First-principles data

RbLuS2 (R-3m)
functional: DFT-r2SCAN
bulk modulus B_0: 49 GPa

NiAs-type PtSn (P63/mmc)
functional: DFT-PBE
bulk modulus B_0: 128 GPa

BaAu2SnS4 (C2221)
functional: r2SCAN+rVV10
bulk modulus B_0: 38 GPa

Li3AlN2 (I-42d)
functional: DFT-PBE
bulk modulus B_0: 103 GPa

Tl2SnSe2 (P-3m1)
functional: r2SCAN+rVV10
bulk modulus B_0: 28 GPa

Ca2PbO3 (P21/m)
functional: r2SCAN+rVV10
bulk modulus B_0: 72 GPa

K3InAs2 (Ibam)
functional: r2SCAN+rVV10
bulk modulus B_0: 19 GPa

MgGe2F6 (C2/c)
functional: DFT-r2SCAN
bulk modulus B_0: 12 GPa

CsLiZn2Br6 (P1)
functional: r2SCAN+rVV10
bulk modulus B_0: 16 GPa

Mg4VO5 (I4/m)
functional: r2SCAN+U
bulk modulus B_0: 171 GPa

NiSbAs (Pmn21)
functional: DFT-r2SCAN
bulk modulus B_0: 109 GPa

LiTaOsSn (F-43m)
functional: DFT-r2SCAN
bulk modulus B_0: 188 GPa